{"compound": "O vacancy at the 180° domain wall on (100) in polar orthorhombic (Pca2₁) HfO2", "system": "with the tetragonal pattern reversed and the polar layers in register, charge +1, defect at (0.25, 0.75, 0.25) of the non-polar parent's cell, 3-fold O site, one defect per 51 Å² of wall, wall moving with oxygen crossing the cation plane", "method": "HSE06 on r2SCAN+rVV10 geometries", "remark": "not checked against measurements", "activation energy for motion of an equal area of pristine domain wall [eV]": 0.098}